formula	symmetry	method	maximum strain on full Na extraction [%]
NaVSi2O6	C2/c	r²SCAN+U	5.3